Computed values

ordered Ga$_{0.4}$Al$_{0.6}$P$_{0.8}$As$_{0.2}$ (Cm) / PET-MAD-S 1.6 (machine-learned potential) / elastic Debye temperature 448.6 K
alpha-SnS (Pnma), (110) surface, 9.5 Å slab / DFT-LDA / ionization potential 5.4 eV [experimental value: SnS (Pnma): ionisation energy 4.71 eV (single crystal, 300 K, XPS)]